r2SCAN meta-GGA predicts that FeMg₃Si₂O₈ (Pmc2₁, No. 26) ((001)-plane biaxial strain: +1%) has a longest Mg bond length in the first coordination shell of 2.219 angstrom and an ε⊥ (normal to the (001) plane) of -0.834 %. As measured, unstrained Cd4SiS6 (monoclinic, Cc) has a band gap of 2.75 eV. HSE06+D3(BJ) predicts that Cd4SiS6 (Cc) (+1.8% shear strain between [010] and [100]) has a calculated E_gap of 2.7 eV. LDA+SOC gives MoTaS₂Te₂ (P3m1, No. 156) a near-Fermi-level density of states (DOS, window half-width ≈ 0.2 eV) of 0.504 states/eV per atom. WC gives PbLi₈O₆ (R3̄, No. 148) (uniaxial strain ε = -0.8% along [0001]) an effective mass of electrons of 0.65 mₑ. MACE-MPA-0 (machine-learned potential) predicts that shandite-type Ni3Pb2Se2 (R-3m) (+1.5% biaxial strain in the (10-10) plane, other dimensions held) has an elastic strain energy of 2.997 meV atom⁻¹ and an avg. in-plane stress (+ = tension) of 1.592 GPa. PET-OMat-S (machine-learned potential) gives GaFe₃Ta₂ (P6₃/mmc, No. 194) (remark: without LO-TO splitting) a maximum zone-center phonon frequency (no LO-TO splitting) of 358 cm-1. MACE-MPA-0+D3(BJ) (machine-learned potential) gives ordered Sn₀.₅Si₀.₅O₂ (C2/c, No. 15) a formation energy of -2.2 eV/atom. GGA-PBE gives B₃SbP₂ (Cc, No. 9) an atomic volume of 14 A^3/atom. optB86b-vdW gives NaMoCs₂F₆ (Fm3̄m, No. 225) ((111)-plane biaxial strain: +2.4%) a net spin moment of 0.3 μ_B/atom. GGA-PBEsol gives Ru₂NbTi (P4/mmm, No. 123) ((001)-plane biaxial strain: +2%) an atomic volume of 15 A^3/atom. GGA-PBEsol predicts that Mg3CdZn2S6 (P3m1) (remark: without LO-TO splitting) has a maximum zone-center phonon frequency (no LO-TO splitting) of 403 cm-1. CHGNet 0.3.0 (machine-learned potential) gives body-centered cubic Au a second-order elastic constant C11 of 122.5 GPa, a second-order elastic constant C12 of 130.1 GPa and a second-order elastic constant C44 of 0.52 GPa. GGA-PBE gives Mo₂WTaSe₈ (Cm, No. 8) (uniaxial strain ε = +2.25% along [001]) (remark: doubtful) a near-Fermi-level density of states (DOS, window half-width ≈ 0.4 eV) of 0.263 states/eV per atom. PBE+D3(BJ) gives ordered W₀.₅Mo₀.₅S₂ (R3m, No. 160) ((0001) in-plane biaxial strain of +2.4%, no out-of-plane cell relaxation) a hole effective mass (harmonic mean over directions) of 0.612 mₑ, an elastic strain energy of 17.42 meV atom⁻¹ and an avg. in-plane stress (+ = tension) of 6.588 GPa. PBE+D3(BJ) gives SbNbP₂Cl₂ (P6̄m2, No. 187) an atomic volume of 24 A^3/atom. GGA-PBEsol predicts that GaLiO₂ (P4₁2₁2, No. 92) (in the LiAlO₂ lattice) has a hole effective mass (harmonic mean over directions) of 1.878 mₑ.